First-principles data

formula & symmetry & case & theory & remark & result \\
\hline
ZrTi$_3$O$_8$ & #8 & - & GGA-PBEsol & - & volume 12.6 A^3/atom \\
PbFe$_2$ZrO$_6$ & #155 & with the lattice vectors of PbAl$_2$ZrO$_6$ & HSE & - & largest local magnetic moment (spin contribution) 3.938 μB \\
LaW$_2$Si$_2$C & #123 & - & MACE-MPA-0 (machine-learned potential) & - & volume 16.5 A^3/atom \\
SrZrPI & #160 & - & LDA & doubtful: it includes the strain energy of another functional's geometry & ΔH$_f$ -1.23 eV/atom \\